[r2SCAN] zinc-blende GaAs (space group F-43m), Te on As's site, in its lowest form at each charge: isotropic elastic dipole in charge state +1 with the Fermi level at the VBM (positive for lattice expansion) = 6.4 eV
[harmonic transition-state theory on RPBE//rev-vdW-DF2] reaction Ir(CH2CHCHCH2)(Cp)* → Ir(cyclo[CCHCHCHCH])(CH2CHCHCH2)* + H* on Ir(211) precovered with 5.5 H per nm², lateral cell area: 1.82 nm² (remark: may be too fast, as any rise to the separated fragments isn't counted): log10(k1/s⁻¹), forward step, T = 200 °C = -1.0, log10(k1/s⁻¹), forward step, T = 300 °C = 1.3, log10(k1/s⁻¹), forward step, T = 400 °C = 2.8, decadic logarithm of the reactive sticking coefficient at 300 °C in the absence of blocking by the layer = -7.2